First-principles data

According to r²SCAN+rVV10, rhombohedral Te₄O₉ [R-3] has an average Bader volume per Te atom of 14.4 Å³ and an average Bader volume per O atom of 13.8 Å³.